According to r2SCAN, the (010) surface of PtIrGe₂ in P2₁/m, no. 11 (3.7 Å thick) has a workfunction of 4.91 eV. According to r2SCAN, the (110) surface of Ta3TiVC5 in I4mm (4.4 Å film) has a workfunction of 3.36 eV. At the r2SCAN level, the (110) surface of Rh₃TiSc₂ in P4/mmm, no. 123 (8.8 Å thick) shows a workfunction of 4.09 eV. At the BEEF-vdW level, the (100) surface of InZrSc₂ in I4/mmm, no. 139 (6.6 Å thick) shows a workfunction of 3.59 eV. At the PBEsol level, the (112̄0) surface of Sc₂SeS in P6₃/mmc, no. 194 (5.5 Å thick) shows a workfunction of 3.03 eV. At the PBEsol level, the (110) surface of Ga₂IrSc in Cmcm, no. 63 (7.7 Å thick) shows a workfunction of 3.60 eV. At the r2SCAN level, the (010) surface of SrFe2ZrO6 in Pmn21 (11.0 Å film) (remark: not the ground state; doubtful) shows a workfunction of 3.90 eV. According to PBEsol, the (112̄0) surface of vanadium monoxide in R3̄m, no. 166 (6.6 Å thick) (remark: doubtful) has a workfunction of 3.67 eV. According to r2SCAN+rVV10, the (010) surface of Sn2SiGe2 in C2/m (5.7 Å film) has a workfunction of 4.38 eV. According to r2SCAN, the (100) surface of β-Ni₄Mo (8.5 Å thick) has a workfunction of 4.80 eV. According to r2SCAN+SOC, the (110) surface of V9Ir in C2/m (7.9 Å film) has a workfunction of 4.22 eV. According to HISS, the (001) surface of Sn₃GaSc₂ in I4₁/amd, no. 141 (22.6 Å thick) has a workfunction of 4.08 eV.